iPrOH adsorbed on Si(100)-(2×1), with one Cl on each dimer atom, adsorbed without dissociation, 0.85/nm²
functional: rev-vdW-DF2//r²SCAN+rVV10
remark: not checked against measurements
adsorption energy (negative if bound): -0.25 eV

polar orthorhombic (Pca21) HfO2 with Er on 6.25% of the cation sites and compensating vacancies on 1.56% of the O sites, (001) film at -2% biaxial strain, one quasi-random Hf30Er2O63 cell
functional: r²SCAN+rVV10
remark: not checked against measurements
mean static permittivity (at fixed strain): 19.7
static permittivity normal to the film (at fixed strain): 21.3
mean optical permittivity: 4.69
static permittivity along the long axis a (at fixed strain): 17.4
static permittivity along b (at fixed strain): 20.3
static permittivity along the polar axis c (at fixed strain): 21.3